formula & space group & method & remark & excess enthalpy over a mechanical mixture of P21/m Ba$_2$SiS$_4$ and P21/m Ba$_2$SnS$_4$ [meV/atom] \\
\hline
Ba4SnSiS8 & Pm & HSE06 & doubtful: it includes the strain energy of another functional's geometry & 8.572 \\